DFT results

amorphous In-Ga-Zn oxide (In:Ga:Zn = 3:1:1), O atom (bonded to 3 In and 1 Zn at 1.90 to 2.35 Å), defect-free, quenched sample 7 by HSE06 on r2SCAN geometries (remark: such values missed their lab check; a learned potential made the glass; the sign means little, as η is near 1) => ¹⁷O quadrupolar coupling constant C_Q -3.24 MHz
amorphous ternary oxide containing gallium and zinc in a mole ratio of 2 to 1, O atom (bonded to 1 Ga and 3 Zn at 1.87 to 2.10 Å), pristine, quenched model 3 by HSE06 on r2SCAN geometries (remark: such values missed their lab check; a learned potential made the glass) => ¹⁷O quadrupolar coupling constant C_Q -3.91 MHz
amorphous ternary oxide containing indium and zinc in a mole ratio of 5 to 1, O atom (bonded to 4 In; 3.42 Å from the defect) at an O vacancy holding one H (charge +1; as H on metal; the missing O was bonded to 3 In; nearest metals In at 2.0 Å, In at 2.3 Å, In at 2.3 Å, Zn at 3.0 Å and In at 3.4 Å) by r2SCAN meta-GGA (remark: such values missed their lab check; a learned potential made the glass) => ¹⁷O quadrupolar coupling constant C_Q 2.05 MHz, EFG asymmetry parameter η 0.34